KBiO$_2$(010) [C2/c]
functional: r2SCAN
surface energy: 0.20 J/m²